First-principles data

Calculations on diffusion of the pair of substitutional Cl and a vacancy on Si sites along the coincidence interface of tetragonal MoSi2(110) with Ti-terminated TiN(111) (4:9 coincidence cell, rotation angle 0.1°, TiN strained by 0.9% and 0.6%) with RPBE (remark: the same calculation in r2SCAN missed its lab check; an idealized interface) yield a ΔEm ([-111]) of 3.46 eV, a migration barrier in the plane, perpendicular to [-111] of 3.46 eV, a minimum migration barrier over directions, relative to the bulk value of 2.09 eV and a migration barrier in the easiest direction minus the bulk's, plus the segregation energy of -0.16 eV.